First-principles data

crystal	symmetry	case	theory	vacuum work function [eV]
Mg7Tl2	P-31m, no. 162	(2-1-12)-oriented surface	r²SCAN	3.74
VWNi6	P4/mmm, no. 123	(112)-oriented surface	r²SCAN	5.04
Ag5Ga	C2/m, no. 12	(13-1)-oriented surface	r²SCAN	4.58
HoRh3Ge7	R-3c, no. 167	(0001)-oriented surface	r²SCAN+rVV10	4.32
Cu2Al3	P-3m1, no. 164	(10-10)-oriented surface	r²SCAN	4.51
YNi5B2	Immm	(121) surface, no spin	r²SCAN	4.30
Zr3ON	R-3	(11-23) surface	r²SCAN	3.65
Tb3Ag3Ga8	Immm, no. 71	(100)-oriented surface	r²SCAN	4.28
Na13Cd2	P-1, no. 2	(101)-oriented surface	r²SCAN+rVV10	2.71
CsCl-type LiAg	Pm-3m, no. 221	(210)-oriented surface	r²SCAN	3.35
NbOsB	Pbam, no. 55	(101)-oriented surface	r²SCAN	4.00
Nb5AlSn2	I4/mcm, no. 140	(001)-oriented surface	r²SCAN	3.85
Li2Pt	P6/mmm, no. 191	(10-10)-oriented surface	r²SCAN	2.70
CaCuIn2	Cmcm	(010) surface	GGA-PBEsol	3.04
ZrTiCo	Pnma, no. 62	(001)-oriented surface, nonmagnetic calculation	r²SCAN	3.16
Heusler Ni2NbGa	Fm-3m, no. 225	(110)-oriented surface, nonmagnetic calculation	r²SCAN	4.38
ThNiAl	P-62m, no. 189	(10-10)-oriented surface, nonmagnetic calculation	r²SCAN	2.90
Sc3AsS2	Immm, no. 71	(010)-oriented surface	r²SCAN	3.01
Ni5Os2	C2/c, no. 15	(221)-oriented surface, nonmagnetic calculation	r²SCAN	5.17
NbW2B4	Immm, no. 71	(110)-oriented surface	r²SCAN	4.46
Hf2NbSi2	P4/mbm, no. 127	(111)-oriented surface	r²SCAN	4.22
SrAg6Sn2	P4/mmm, no. 123	(001)-oriented surface	r²SCAN	2.86
InZrS2	P-3m1	(0001) surface	r²SCAN+rVV10	3.61
LaPdSb	P6_3/mmc, no. 194	(10-13)-oriented surface	r²SCAN+rVV10	2.80